Calculated properties

Crystal & Space group & Method & Result \\
\hline
CuHg$_2$InSe$_4$ & Cm, #8 & r²SCAN+rVV10 & C$_{11}$ 83.3 GPa; C$_{12}$ 38.7 GPa; C$_{13}$ 44.1 GPa; C$_{22}$ 76.9 GPa; C$_{23}$ 42.9 GPa; C$_{33}$ 72.2 GPa \\
MgCoRuGe & F$\bar{4}$3m, #216 & DFT (r2SCAN) & C$_{11}$ 260 GPa; C$_{12}$ 101 GPa; C$_{44}$ 93.5 GPa \\
Ti$_{17}$O$_{24}$N$_6$ & C2, #5 & r²SCAN+U & C$_{46}$ -0.1 GPa \\
Zr$_2$TaRh & P4/mmm, #123 & DFT (r2SCAN) & C$_{11}$ 208 GPa; C$_{12}$ 156 GPa; C$_{13}$ 121 GPa; C$_{33}$ 202 GPa; C$_{44}$ 71.3 GPa; C$_{66}$ 65.3 GPa \\
Hf$_2$RhSi$_2$ & P4/mbm, #127 & DFT (r2SCAN) & C$_{11}$ 327 GPa; C$_{12}$ 122 GPa; C$_{13}$ 121 GPa; C$_{33}$ 282 GPa; C$_{44}$ 133 GPa; C$_{66}$ 127 GPa \\
CsTi$_2$Cl$_7$ & P2/c, #13 & r²SCAN+U+rVV10 & C$_{11}$ 27.0 GPa; C$_{12}$ 11.4 GPa; C$_{13}$ 12.6 GPa; C$_{22}$ 49.9 GPa; C$_{23}$ 14.7 GPa; C$_{33}$ 45.9 GPa \\
TiRhPtIn & I$\bar{4}$m2, #119 & DFT (r2SCAN) & C$_{11}$ 240 GPa; C$_{12}$ 178 GPa; C$_{13}$ 156 GPa; C$_{33}$ 305 GPa; C$_{44}$ 86.1 GPa; C$_{66}$ 137 GPa \\
Ba$_2$Zn$_3$Al$_5$ & Ibam, #72 & DFT (r2SCAN) & C$_{44}$ 46.8 GPa; C$_{55}$ 50.0 GPa; C$_{66}$ 48.7 GPa \\
TaOI2 & C2/m & r²SCAN+rVV10 & C$_{44}$ 20.1 GPa; C$_{55}$ 18.7 GPa; C$_{66}$ 11.3 GPa; C$_{15}$ -3.2 GPa; C$_{25}$ 0.0 GPa; C$_{35}$ -15.5 GPa \\
V$_6$Cr$_2$Ga & C2/m, #12 & DFT (r2SCAN) & C$_{44}$ 74.3 GPa; C$_{55}$ 62.9 GPa; C$_{66}$ 66.6 GPa; C$_{15}$ -0.2 GPa; C$_{25}$ 5.9 GPa; C$_{35}$ 21.1 GPa \\
FeSi$_3$ & P2$_1$/m, #11 & DFT (r2SCAN) & C$_{44}$ 86.4 GPa; C$_{55}$ 90.9 GPa; C$_{66}$ 124 GPa; C$_{15}$ -23.6 GPa; C$_{25}$ -4.4 GPa; C$_{35}$ 27.5 GPa \\
Ca$_2$Mg$_3$Ni$_2$ & C2/m, #12 & DFT (r2SCAN) & C$_{44}$ 37.4 GPa; C$_{55}$ 22.8 GPa; C$_{66}$ 27.6 GPa; C$_{15}$ 1.6 GPa; C$_{25}$ 5.3 GPa; C$_{35}$ 1.5 GPa \\